First-principles data

According to ωB97M-V, the gas-phase reaction NbEt5 → NbHEt4 + C2H4 has a size of the imaginary frequency along the reaction coordinate at the transition state of 96 cm⁻¹, a breaking C-H bond length in the transition state of 2.037 Å, a breaking Nb-C bond length in the transition state of 2.580 Å and a d(Nb-H) of the forming bond in the transition state of 1.771 Å. According to PBE0-D3(BJ), the gas-phase reaction Cr(acac)3 + NH3 → Cr(NH2)(acac)2 + Hacac (acac: acetylacetonato) has a size of the imaginary frequency along the reaction coordinate at the transition state of 320 cm⁻¹, a breaking N-H bond length in the transition state of 1.686 Å, a breaking Cr-O bond length in the transition state of 2.131 Å, a d(O-H) of the forming bond in the transition state of 1.045 Å and a d(Cr-N) of the forming bond in the transition state of 1.948 Å. According to PBE0-D3(BJ), the gas-phase reaction Co(iPr-amd)2 + HF → CoF(iPr-amd) + HiPr-amd (iPr-amd: N,N'-diisopropylacetamidinato) has a size of the imaginary frequency along the reaction coordinate at the transition state of 77 cm⁻¹, a breaking F-H bond length in the transition state of 1.018 Å, a breaking Co-N bond length in the transition state of 2.188 Å, a d(N-H) of the forming bond in the transition state of 1.462 Å and a d(Co-F) of the forming bond in the transition state of 2.464 Å. At the PBE0-D3(BJ) level, the gas-phase reaction NbBr5 + H2O → NbBr4(OH) + HBr shows a size of the imaginary frequency along the reaction coordinate at the transition state of 490 cm⁻¹, a breaking O-H bond length in the transition state of 1.440 Å, a breaking Nb-Br bond length in the transition state of 3.052 Å, a d(Br-H) of the forming bond in the transition state of 1.547 Å and a d(Nb-O) of the forming bond in the transition state of 2.012 Å. At the PBE0-D3(BJ) level, the gas-phase reaction Sc(vinyl)3 → ScH(vinyl)2 + C2H2 shows a size of the imaginary frequency along the reaction coordinate at the transition state of 369 cm⁻¹, a breaking C-H bond length in the transition state of 2.082 Å, a breaking Sc-C bond length in the transition state of 2.426 Å and a d(Sc-H) of the forming bond in the transition state of 1.862 Å. At the PBE0-D3(BJ) level, the gas-phase reaction SiF3(OEt) → SiHF3 + MeCHO shows a size of the imaginary frequency along the reaction coordinate at the transition state of 505 cm⁻¹, a breaking C-H bond length in the transition state of 1.664 Å, a breaking Si-O bond length in the transition state of 1.923 Å and a d(Si-H) of the forming bond in the transition state of 1.567 Å. At the PBE0-D3(BJ) level, the gas-phase reaction HfCp(NMe2)3 + HF → HfCpF(NMe2)2 + HNMe2 shows a size of the imaginary frequency along the reaction coordinate at the transition state of 211 cm⁻¹, a breaking F-H bond length in the transition state of 1.130 Å, a breaking Hf-N bond length in the transition state of 2.195 Å, a d(N-H) of the forming bond in the transition state of 1.281 Å and a d(Hf-F) of the forming bond in the transition state of 2.992 Å. According to PBE0-D3(BJ), the gas-phase reaction B(OiPr)3 + H2S → B(OiPr)2(SH) + iPrOH has a size of the imaginary frequency along the reaction coordinate at the transition state of 632 cm⁻¹, a breaking S-H bond length in the transition state of 1.761 Å, a breaking B-O bond length in the transition state of 1.520 Å, a d(O-H) of the forming bond in the transition state of 1.111 Å and a d(B-S) of the forming bond in the transition state of 2.418 Å. According to PBE0-D3(BJ), the gas-phase reaction Ti(C5Me5)(OMe)3 + H2O → Ti(OH)(OMe)3 + C5Me5H has a size of the imaginary frequency along the reaction coordinate at the transition state of 858 cm⁻¹, a breaking O-H bond length in the transition state of 1.321 Å, a breaking Ti-C bond length in the transition state of 3.512 Å, a d(C-H) of the forming bond in the transition state of 1.292 Å and a d(Ti-O) of the forming bond in the transition state of 1.999 Å. According to PBE0-D3(BJ), the gas-phase reaction Rh(Me-amd)(C2H4)2 + H2 → RhH(C2H4)2 + HMe-amd (Me-amd: N,N'-dimethylacetamidinato) has a size of the imaginary frequency along the reaction coordinate at the transition state of 349 cm⁻¹, a TS H-H distance (bond cleaved) of 0.862 Å, a breaking Rh-N bond length in the transition state of 2.745 Å, a d(N-H) of the forming bond in the transition state of 1.648 Å and a d(Rh-H) of the forming bond in the transition state of 1.812 Å. According to PBE0-D3(BJ), the gas-phase reaction W(NMe2)6 + NH3 → W(NH2)(NMe2)5 + HNMe2 has a size of the imaginary frequency along the reaction coordinate at the transition state of 777 cm⁻¹, a breaking N-H bond length in the transition state of 1.175 Å, a breaking W-N bond length in the transition state of 2.431 Å, a d(N-H) of the forming bond in the transition state of 1.315 Å and a d(W-N) of the forming bond in the transition state of 2.298 Å. According to PBE0-D3(BJ), the gas-phase reaction GaBr3 + HF → GaFBr2 + HBr has a size of the imaginary frequency along the reaction coordinate at the transition state of 323 cm⁻¹, a breaking F-H bond length in the transition state of 1.444 Å, a breaking Ga-Br bond length in the transition state of 2.615 Å, a d(Br-H) of the forming bond in the transition state of 1.530 Å and a d(Ga-F) of the forming bond in the transition state of 1.835 Å. According to ωB97M-V, the gas-phase reaction Si3H8 → Si2H6 + SiH2 has a size of the transition state's single imaginary frequency of 291 cm⁻¹, a Si-H bond length in the transition state (breaking bond) of 1.648 Å, a TS bond distance of the cleaving Si–Si bond of 2.412 Å and a Si–H distance in the transition state, forming bond of 1.718 Å. At the PBE0-D3(BJ) level, the gas-phase reaction SiH3(NsBu2) → SiH2 + HNsBu2 shows a size of the imaginary frequency along the reaction coordinate at the transition state of 1543 cm⁻¹, a breaking Si-H bond length in the transition state of 1.599 Å, a breaking Si-N bond length in the transition state of 1.878 Å and a d(N-H) of the forming bond in the transition state of 1.402 Å. According to PBE0-D3(BJ), the gas-phase reaction SbH2(OtBu) → SbH2(OH) + Me2C=CH2 has a size of the imaginary frequency along the reaction coordinate at the transition state of 1617 cm⁻¹, a breaking C-H bond length in the transition state of 1.322 Å, a breaking O-C bond length in the transition state of 2.045 Å and a d(O-H) of the forming bond in the transition state of 1.297 Å. At the PBE0-D3(BJ) level, the gas-phase reaction SiBr4 + H2S → SiBr3(SH) + HBr shows a size of the imaginary frequency along the reaction coordinate at the transition state of 344 cm⁻¹, a breaking S-H bond length in the transition state of 1.472 Å, a breaking Si-Br bond length in the transition state of 2.715 Å, a d(Br-H) of the forming bond in the transition state of 1.892 Å and a d(Si-S) of the forming bond in the transition state of 2.287 Å.